MACE-MPA-0 (machine-learned potential) gives a neutral Nb vacancy (VNb) in ordered Ta₀.₅Nb₀.₅C (P4/mmm) (32-atom cell, chemical potentials of the pure elements) a defect formation energy of 4.04 eV.
MACE-MPA-0 (machine-learned potential) predicts that InAl₄GaN₆ (Cm) has a volume of 11.6 Å³ per atom.
PET-OMat-S (machine-learned potential) gives ordered Hf₀.₅Ti₀.₅N (P2/m) an energy of formation of -1.78 eV per atom.
PET-OMat-S (machine-learned potential) gives an AuIn₄(110) slab (Ccce) (8.3 Å thick layer) a surface energy of 0.43 J/m².
PBEsol predicts that CaPd2Si2 (Fmmm) has a density of states within about 0.4 eV of the Fermi level of 0.509 states/eV per atom.
r²SCAN gives an InAl₂SbAs₂(100) slab (Imm2) (8.4 Å thick layer) a mean distance to the nearest neighbour of 2.507 Å, a distance between the film's outermost nuclei of 6.998 Å and a shortest distance between two atoms of 2.420 Å.
r²SCAN predicts that a NiAg(11-20) slab (P-6m2) (8.1 Å thick layer) (remark: doubtful) has a density of states within about 0.2 eV of the Fermi level of 0.813 states/eV per atom.
PBEsol predicts that the (100) surface of MgCdZn3Se5 (Imm2) (4.1 Å film) has a surface energy of 0.34 J/m².